monoclinic hafnium oxide [P21/c, monoclinic], As substitutional on O (AsO), on the 4e site with 3 Hf + 1 O neighbours at a mean 2.19 Å by DD-RSH-CAM => distance from the As atom to its nearest neighbour, Hf (charge -3) 2.45 Å, displacement of the As atom from the lattice site (charge -3) 1.32 Å
hydroxylated bixbyite In2O3(111), with 3.4 bridging OH per nm², C atom (in C8H24N4Ta; bonded to 3 H and N; one of 8 alike) of the adsorbed product of the step O-H* + Ta(NMe2)5 → O-Ta(NMe2)4* + HNMe2, coverage 0.56 per nm² by r2SCAN ΔSCF on r2SCAN+rVV10 geometries (remark: its lab check passed, but had no case like this; the product may have lower forms) => core-level C 1s binding energy (from the vacuum level of the adsorbate-free surface, calibrated to one measured line) 290.18 eV
a-InGaZnO (In:Ga:Zn = 4:1:1), O atom (bonded to 3 In; 3.64 Å from the defect) at an O vacancy holding one H (charge -1; as H on metal; the missing O was bonded to 4 In; nearest metals In at 1.8 Å, In at 2.1 Å, In at 2.5 Å, In at 2.5 Å and Ga at 3.4 Å) by r2SCAN (remark: not checked against measurements; a learned potential made the glass; it may ionize in a larger cell; metals trap two of the electrons, and in HSE06 such forms are almost never as stable as charge +1; without the cell's charged background, about 0.2 eV higher per unit of positive charge; with the core hole its sign may differ) => initial-state O 1s binding-energy shift (relative to its element's mean in the defect-free film) -0.11 eV, initial-state O 1s binding-energy shift (relative to the same atom without the defect) 0.24 eV
Ga on 1L 1T-ZrS2 (one adsorbed atom) by transition-state theory on r2SCAN+rVV10 (remark: this method missed its lab check on barriers; may depend on the cell and k-mesh; only a scale, as the barrier is under 3 kT) => rate per path of hopping in the easiest direction (400 °C) 1.5e+11 s⁻¹
(2×1)-reconstructed Si0.5Ge0.5(100) surface with every dimer atom capped by a single H, after adsorbing 6.5 × 10¹⁴ O atoms/cm², removal of one surface atom as Ge(g), 1.23 nm² cell by r2SCAN+rVV10 (remark: not checked against measurements; a rebuilt layer, which a real surface needn't reach; an upper bound; one random arrangement of the alloy) => removal energy (at the easiest site found, with any ligands taken from the surface) 5.88 eV
bare Ir(111), ordered monolayer of the phosphonic acid C6H6F9O3P (R-PO(OH)2 → RPO3H* + ½ H2, R = 1H,1H,2H,2H-perfluorohexyl), 3.14 molecules per nm², 2 per cell by optB88-vdW on rev-vdW-DF2 geometries (remark: this kind of calculation missed its lab check; such changes were mostly too negative; noisy by about 0.05 eV) => change in work function on coating -0.29 eV
β-phase Si3N4 (0001) surface functionalized with NH2 at 6.0 groups/nm² and NH at 6.0 groups/nm², etch step (*N)2(*NH)Si(CF3) + HCl(g) → (*N)2(*NH)SiCl + CHF3(g) (HCl replacing CF3), 1.50 nm² cell by r2SCAN+rVV10 (remark: not checked against measurements; a proton is already shared or passed in the adsorbed state) => adsorption energy before reaction (negative if bound) -1.10 eV
gas-phase ion-pair formation e⁻ + Ta(NtBu)(NMe2) → Ta(NtBu)⁻ + NMe2⁺ (rearranged) + e⁻ by PBE0-D3(BJ)//ωB97X-D3(BJ) (remark: not checked against measurements) => thermochemical threshold energy at 0 K 9.03 eV
Si dangling bond backed by two C and one O near the interface of SiO2 on the (001) face of 3C-SiC, 0.8 Å into the 3C-SiC from interface 2, total charge 0, reaction: Si• + H2 → Si-H + H by r2SCAN+rVV10 (remark: one path at one site in one model; the same calculation in HSE06 missed its lab check) => energy of the initial state relative to the neutral dangling bond alone and H2 in the gas -0.13 eV, energy of the transition state relative to the neutral dangling bond alone and H2 in the gas 1.14 eV, energy of the final state relative to the neutral dangling bond alone and H2 in the gas 1.09 eV, reaction energy from separated reactants to separated products 1.25 eV
H2O2* dissociation to OOH* and H* on the Mo(110) surface at a Cp precoverage of 2.3 nm⁻², 1.75 nm² cell by RPBE//rev-vdW-DF2 (remark: only an estimate, as no saddle converged; a reactant or product has no intact minimum; the clean surface's cell may differ in width; the clean surface's value is doubtful) => energy of the transition state less that on the clean surface, both relative to the gas -0.14 eV
cubic nickel monoaluminide [Pm-3m, cubic], Re substitutional on Al (ReAl), rich limits set by the pure elements or spontaneous vacancies, ignoring other compounds by PBEsol on r2SCAN geometries (remark: not checked against measurements) => solution energy (Ni-rich, Re from bulk Re) 1.31 eV, solution energy (Al-rich, Re from bulk Re) 2.43 eV
theta-alumina, Ar interstitial (Ar(i)), in the lowest form on its migration path by r2SCAN (remark: not checked against measurements) => relaxation volume (charge 0) 18.6 Å³